LaNi₃Cu₂ [P6/mmm], (0001) plane strained biaxially by +1.2% by DFT-LDA -> density of states within about 0.2 eV of the Fermi level 0.563 states/eV per atom
TiWCoCu [Pmmm], uniaxially strained by +2% along [001], zero transverse strain by DFT (PBEsol) -> density of states within about 0.2 eV of the Fermi level 0.909 states/eV per atom, mean Fermi velocity 3.742 10⁵ m/s, energy relative to the unstrained cell 4.520 meV/atom, uniaxial stress, positive in tension 5.607 GPa
SrIrGe₂ [R3̄m], (0001) plane strained biaxially by +0.75% by HSE12s -> density of states within about 0.2 eV of the Fermi level 0.545 states/eV per atom, mean Fermi velocity 4.630 10⁵ m/s, energy relative to the unstrained cell 1.868 meV/atom, mean in-plane stress, positive in tension 1.656 GPa
SrRuIrS₆ [P312] by HSE06 hybrid DFT -> density of states within about 0.2 eV of the Fermi level 0.201 states/eV per atom
Ba2MnZn2As2O2 [I4/mmm], +1% biaxial strain in the (001) plane by AM05 -> density of states within about 0.2 eV of the Fermi level 0.177 states/eV per atom, spin polarisation near the Fermi level -48.95 %, largest spin moment on one atom 4.216 μB
MoRhCu₂ [P4/mmm] by HSE06 hybrid DFT (remark: doubtful: it relaxed to a cell whose proportions differ from the given one's by over 8%) -> density of states within about 0.2 eV of the Fermi level 0.836 states/eV per atom, mean Fermi velocity 3.879 10⁵ m/s, elastic constant C11 256.3 GPa, elastic constant C12 246.3 GPa, elastic constant C13 155.9 GPa, elastic constant C33 194.6 GPa
WRu2Zn [Fm-3m] by LAK -> density of states within about 0.2 eV of the Fermi level 0.100 states/eV per atom
hexagonal vanadium disilicide, shear strain of +2.25% between the [112̄0] and [11̄00] directions by DFT-LDA -> density of states within about 0.2 eV of the Fermi level 0.584 states/eV per atom, energy relative to the unstrained cell 3.284 meV/atom, shear stress 3.816 GPa
Ba2Au [P-3m1] by WC -> density of states within about 0.2 eV of the Fermi level 0.667 states/eV per atom, mean Fermi velocity 5.004 10⁵ m/s, Drude plasma energy (mean over directions) 3.283 eV, Drude plasma energy (in the basal plane) 3.173 eV, Drude plasma energy (along c) 3.494 eV, resistivity times mean free path, ρλ (mean over directions) 24.55 10⁻¹⁶ Ω m²
MoAu₆Al [P4/mmm] by PBEsol+SOC (remark: not the ground state; doubtful: the run may have ended in a false, metastable or unconverged electronic or spin state) -> density of states within about 0.2 eV of the Fermi level 0.902 states/eV per atom, largest spin moment on one atom 0.004 μB
nickel monoaluminide [Pmmn], lattice parameters set to NiSi values by DFT-LDA -> density of states within about 0.2 eV of the Fermi level 0.526 states/eV per atom, mean Fermi velocity 5.012 10⁵ m/s
rock-salt indium(III) phosphide [Fm3̄m], (110) plane strained biaxially by -1% by r2SCAN meta-GGA -> density of states within about 0.2 eV of the Fermi level 0.495 states/eV per atom, mean Fermi velocity 7.044 10⁵ m/s, energy relative to the unstrained cell 2.089 meV/atom, mean in-plane stress, positive in tension -1.624 GPa
Ir₂InSn [P4/mmm] by HSE06 hybrid DFT -> density of states within about 0.2 eV of the Fermi level 0.210 states/eV per atom, shear modulus (Hill average) 62.19 GPa, Young's modulus (Hill average) 169.5 GPa, elastic constant C11 273.4 GPa, elastic constant C12 171.2 GPa, elastic constant C13 162.1 GPa
cubic Laves phase NbCr₂ by WC -> density of states within about 0.2 eV of the Fermi level 1.163 states/eV per atom
Fe₇Ga [I4/mmm], (110) plane strained biaxially by -1.5% by PBEsol+SOC -> density of states within about 0.2 eV of the Fermi level 0.770 states/eV per atom, largest spin moment on one atom 2.393 μB, largest orbital moment on one atom, in size 0.057 μB
Sc₂P [P4/nmm], lattice parameters set to Sc₂As values by r2SCAN meta-GGA -> density of states within about 0.2 eV of the Fermi level 0.777 states/eV per atom, Drude plasma energy (mean over directions) 3.007 eV, Drude plasma energy (in the basal plane) 3.569 eV, Drude plasma energy (along c) 1.291 eV, resistivity times mean free path, ρλ (mean over directions) 17.20 10⁻¹⁶ Ω m², resistivity times mean free path, ρλ (in the basal plane) 12.26 10⁻¹⁶ Ω m²